* Au12Ge (space group Im-3), (001) surface, 7.7 Å film: HSE06 E_vac − EF 4.88 eV
* LaYAu₄, (101)-oriented slab, approximately 10 Å thick: r2SCAN E_vac − EF 4.30 eV